Calculated properties

Y5Cd2Bi in I4/mcm, no. 140
functional: r²SCAN
net magnetic moment μ: 0.00 μB/atom

CsK3Fe4Si4O16 in P21, no. 4
functional: r2SCAN+U+rVV10
net magnetic moment μ: 0.00 μB/atom